First-principles data

| crystal | symmetry | case | method | result |
|---|---|---|---|---|
| Hf2GeSb | P63/mmc | bismuth incorporated on the germanium sublattice, 1/8 substitution | r2SCAN meta-GGA | D(E) averaged from about 0.4 eV below to about 0.4 eV above EF 0.432 states/eV per atom |
| Sc4SnC2Sb | P-6m2 | neutral Sc vacancy (site 1 of 2), 32-atom cell | r2SCAN meta-GGA | D(E) averaged from about 0.4 eV below to about 0.4 eV above EF 0.329 states/eV per atom |
| Sc3GeTe2 | C2/c | silicon incorporated on the germanium sublattice, 1/6 substitution | r2SCAN+rVV10 | D(E) averaged from about 0.4 eV below to about 0.4 eV above EF 0.381 states/eV per atom |
| hexagonal copper(II) sulfide | - | neutral vacant copper site (4-fold site), simulation box of 36 atoms | r2SCAN meta-GGA | D(E) averaged from about 0.4 eV below to about 0.4 eV above EF 0.369 states/eV per atom |
| Co3Pt5 | P4/mmm | - | AM05 | D(E) averaged from about 0.4 eV below to about 0.4 eV above EF 1.103 states/eV per atom; spin polarisation in the vicinity of the Fermi level -44.24 %; largest atomic spin magnetic moment 1.935 Bohr magnetons |
| SrPdSi | P213 | platinum incorporated on the palladium sublattice, 1/16 substitution | DFT (PBEsol) | D(E) averaged from about 0.4 eV below to about 0.4 eV above EF 0.315 states/eV per atom |
| ZrPd3Ge2 | Pmc21 | Na substituting for Zr, 1 in 4 | DFT (PBEsol) | D(E) averaged from about 0.4 eV below to about 0.4 eV above EF 0.487 states/eV per atom |
| TiHf4NbC6 | P3m1 | tungsten incorporated on the hafnium sublattice (site 1 of 4), 1/16 substitution | r2SCAN meta-GGA | D(E) averaged from about 0.4 eV below to about 0.4 eV above EF 0.198 states/eV per atom |
| Au5InGe | P4/mmm | neutral vacant indium site, simulation box of 28 atoms | GAM | D(E) averaged from about 0.4 eV below to about 0.4 eV above EF 0.341 states/eV per atom |
| Sr2Pd3InSn4 | P-4m2 | neutral Sn vacancy (site 1 of 3), 30-atom cell | r2SCAN meta-GGA | D(E) averaged from about 0.4 eV below to about 0.4 eV above EF 0.458 states/eV per atom |
| ZrTiMn4 | P-3m1 | - | DFT (PBEsol) | D(E) averaged from about 0.4 eV below to about 0.4 eV above EF 1.347 states/eV per atom |
| Ti4ZnN2 | Cmcm | neutral interstitial carbon atom, simulation box of 42 atoms | r2SCAN+D3(BJ) | D(E) averaged from about 0.4 eV below to about 0.4 eV above EF 0.413 states/eV per atom |